First-principles data

HfZrSn<sub>2</sub>Se<sub>8</sub>, 2D slab by PBE (remark: doubtful) -> work function 5.98 eV
Sc<sub>5</sub>AlN<sub>6</sub> (10-10) (P31m), 5.4 Å film by HSE06 -> calculated band gap 1.78 eV
MgZn<sub>4</sub>Se<sub>3</sub>Te<sub>2</sub> (Cm) by HSE06@PBE -> calculated widest gap near the Fermi level 2.055 eV, calculated gap between filled and empty levels 2.055 eV
2H-WTe<sub>2</sub>, 2D slab, 1 layer by LDA (VWN) -> hole mass (harmonic mean over directions) 0.424 m_e
PtNiGe2 (Pmn21), (100) surface, 3.7 Å film by PBE -> mean distance to the nearest neighbour 2.492 Å, distance between the film's outermost nuclei 2.806 Å, shortest distance between two atoms 2.492 Å
Ge2PbC3 (P3m1), Sn substituting for Ge (site 2 of 2), 1 in 8 by r²SCAN -> density of states within about 0.4 eV of the Fermi level 0.141 states/eV per atom
Mo<sub>2</sub>RuIrO<sub>8</sub> (P2/m) by PBEsol -> density of states within about 0.4 eV of the Fermi level 0.539 states/eV per atom
HfO<sub>2</sub> (100) (Pca2<sub>1</sub>), 7.9 Å film by PW91 (remark: doubtful: it includes the strain energy of another functional's geometry) -> surface energy 1.22 J/m2